2H-NbTe$_2$ (No. 194), ultrathin sheet, number of layers: 1 / rev-vdW-DF2 / cleavage energy E$_{cl}$: 0.45 J m-2
SnH2F2 (P21), sheet, 2 layers / rVV10 / cleavage energy E$_{cl}$: 0.18 J m-2
MnRhCl6 (C2), sheet, 1 layer / r2SCAN+rVV10 / cleavage energy E$_{cl}$: 0.22 J m-2
VSnS$_2$Se$_2$ (No. 6), ultrathin sheet, 2-layer / r2SCAN+D3(BJ) / cleavage energy E$_{cl}$: 0.37 J m-2
o-SiP$_2$ (No. 62), ultrathin sheet, 3-layer / MACE-MPA-0+D3(BJ) (machine-learned potential) / cleavage energy E$_{cl}$: 0.58 J m-2
Sb$_2$STe$_2$ (No. 166), ultrathin sheet, number of layers: 1 / LDA / cleavage energy E$_{cl}$: 0.28 J m-2
ZrSn$_2$S$_2$Se$_4$ (No. 8), ultrathin sheet, number of layers: 1 / HSE06+D3 / cleavage energy E$_{cl}$: 0.21 J m-2
NbSnS$_2$Se$_2$ (No. 12), ultrathin sheet, number of layers: 1 / SCAN+rVV10 / cleavage energy E$_{cl}$: 0.27 J m-2
SnGeTe$_3$ (No. 162), ultrathin sheet, number of layers: 1 / LDA / cleavage energy E$_{cl}$: 0.28 J m-2
HfTiSnS6 (R3), sheet, 2 layers / PET-OMat-S+D3(BJ) (machine-learned potential) / cleavage energy E$_{cl}$: 0.42 J m-2
InGaS$_2$Se (No. 36), ultrathin sheet, number of layers: 1 / r2SCAN+D3(BJ) / cleavage energy E$_{cl}$: 0.29 J m-2
Mo$_5$Se$_8$Te$_2$ (No. 8), ultrathin sheet, number of layers: 1 / r2SCAN+D3(BJ) / cleavage energy E$_{cl}$: 0.43 J m-2